DFT results

At the LDA level, S7TeV2W2 (No. 156) shows a D(E) averaged from about 0.4 eV below to about 0.4 eV above EF of 0.459 states/eV per atom, a spin polarization near the Fermi level of -8.75 % and a largest single-site spin moment (m_max) of 0.438 μB.

According to LDA, LiInI4 (P-3m1) has a D(E) averaged from about 0.4 eV below to about 0.4 eV above EF of 0.610 states/eV per atom.

According to r2SCAN, N2NbV (No. 150) has a D(E) averaged from about 0.4 eV below to about 0.4 eV above EF of 0.226 states/eV per atom.

According to PBE+D3(BJ), NbS2Se6W3 (No. 8) (-0.8% biaxial strain parallel to (001)) (remark: doubtful: the average over energy may be far from the value at the Fermi level itself, and can even change the other way) has a D(E) averaged from about 0.4 eV below to about 0.4 eV above EF of 0.270 states/eV per atom.

According to LDA, ordered Ta0.5Nb0.5C (No. 174) has a D(E) averaged from about 0.4 eV below to about 0.4 eV above EF of 0.529 states/eV per atom.

At the PBE level, Se8Sn3Ti (No. 10) (+2.25% biaxial strain parallel to (100)) shows a D(E) averaged from about 0.4 eV below to about 0.4 eV above EF of 0.364 states/eV per atom.

At the PBEsol level, Al8C3Si3 (No. 8) (+2% biaxial strain parallel to (001)) shows a D(E) averaged from about 0.4 eV below to about 0.4 eV above EF of 0.228 states/eV per atom, an E_strain of 5.404 meV per atom and a mean biaxial stress (tension positive) of 2.049 GPa.

According to LAK, GeHf2SiTe8 (No. 47) has a D(E) averaged from about 0.4 eV below to about 0.4 eV above EF of 0.529 states/eV per atom.

At the rev-vdW-DF2 level, Pb3Si3C4Ge2 (P3m1) (-3% uniaxial strain along [1-100]) shows a D(E) averaged from about 0.4 eV below to about 0.4 eV above EF of 0.190 states/eV per atom, an E_strain of 6.575 meV per atom and a uniaxial stress (tension positive) of -4.252 GPa.

At the vdW-DF-cx level, As4Mo3Ta (No. 36) shows a D(E) averaged from about 0.4 eV below to about 0.4 eV above EF of 0.589 states/eV per atom.

At the TPSS level, CuInO4Sn (No. 26) (under 10 GPa) shows a D(E) averaged from about 0.4 eV below to about 0.4 eV above EF of 0.178 states/eV per atom.

According to LDA, AgAu3C8 (Amm2) has a D(E) averaged from about 0.4 eV below to about 0.4 eV above EF of 0.399 states/eV per atom.

At the WC level, ordered Ga0.125Al0.875As (No. 12) shows a D(E) averaged from about 0.4 eV below to about 0.4 eV above EF of 0.236 states/eV per atom.

At the r2SCAN level, CSi (No. 25) (+4.5% biaxial strain parallel to (100)) shows a D(E) averaged from about 0.4 eV below to about 0.4 eV above EF of 0.164 states/eV per atom.

According to PBE, WMoAl10 (P312) (+0.5% uniaxial strain along [1-100]) has a D(E) averaged from about 0.4 eV below to about 0.4 eV above EF of 0.195 states/eV per atom, an E_strain of 0.225 meV per atom and a uniaxial stress (tension positive) of 1.018 GPa.

At the optB86b-vdW level, SSeV (No. 187) shows a D(E) averaged from about 0.4 eV below to about 0.4 eV above EF of 0.537 states/eV per atom, a spin polarization near the Fermi level of -12.80 % and a largest single-site spin moment (m_max) of 0.748 μB.

At the r2SCAN level, Bi2Fe2Rb (No. 139) (spin polarization neglected) shows a D(E) averaged from about 0.4 eV below to about 0.4 eV above EF of 1.170 states/eV per atom.

At the r2SCAN level, Ti3Nb3Al2C4 (P-3m1) (-1% biaxial strain in the (0001) plane) shows a D(E) averaged from about 0.4 eV below to about 0.4 eV above EF of 0.287 states/eV per atom, an E_strain of 3.560 meV per atom and a mean biaxial stress (tension positive) of -4.296 GPa.

According to PBE, Co2Fe2MnNi7 (No. 47) has a D(E) averaged from about 0.4 eV below to about 0.4 eV above EF of 0.877 states/eV per atom, a spin polarization near the Fermi level of -36.39 % and a largest single-site spin moment (m_max) of 3.199 μB.

At the PBEsol level, C8Ta7Zr (No. 10) (under 7.5 GPa) shows a D(E) averaged from about 0.4 eV below to about 0.4 eV above EF of 0.305 states/eV per atom.

At the SCAN level, ZrVSe4 (Pc) shows a D(E) averaged from about 0.4 eV below to about 0.4 eV above EF of 0.256 states/eV per atom, a spin polarization near the Fermi level of 66.64 % and a largest single-site spin moment (m_max) of 1.626 μB.

At the PBE+D3(BJ) level, W2SeTe3 (Pm) shows a D(E) averaged from about 0.4 eV below to about 0.4 eV above EF of 0.290 states/eV per atom.

At the PW91 level, Mo3Sb7 (No. 229) (remark: doubtful) shows a D(E) averaged from about 0.4 eV below to about 0.4 eV above EF of 0.723 states/eV per atom.

According to PBEsol, B2Mo (No. 194) (under 16 GPa) has a D(E) averaged from about 0.4 eV below to about 0.4 eV above EF of 0.267 states/eV per atom.

At the r2SCAN+D3(BJ) level, W2Mo2Se3Te5 (Pm) (+1.5% biaxial strain in the (001) plane, other dimensions held) shows a D(E) averaged from about 0.4 eV below to about 0.4 eV above EF of 0.264 states/eV per atom, an E_strain of 6.575 meV per atom and a mean biaxial stress (tension positive) of 2.825 GPa.

At the PBE level, CuO (No. 186) shows a D(E) averaged from about 0.4 eV below to about 0.4 eV above EF of 1.107 states/eV per atom and a spin polarization near the Fermi level of -9.35 %.

According to LDA, Pt10HgPbSi2 (Pmmm) has a D(E) averaged from about 0.4 eV below to about 0.4 eV above EF of 0.431 states/eV per atom.

At the PBE level, MoSe8TiW2 (No. 25) shows a D(E) averaged from about 0.4 eV below to about 0.4 eV above EF of 0.294 states/eV per atom.

At the rVV10 level, Hf2MoS8Sn (No. 156) shows a D(E) averaged from about 0.4 eV below to about 0.4 eV above EF of 0.227 states/eV per atom.

According to LDA, Ni3O8Sr2Zr2 (No. 139) has a D(E) averaged from about 0.4 eV below to about 0.4 eV above EF of 0.503 states/eV per atom.

At the PBEsol level, Zr2CN (P4mm) shows a D(E) averaged from about 0.4 eV below to about 0.4 eV above EF of 0.262 states/eV per atom.

According to LDA, CN3Nb4 (No. 187) has a D(E) averaged from about 0.4 eV below to about 0.4 eV above EF of 0.402 states/eV per atom.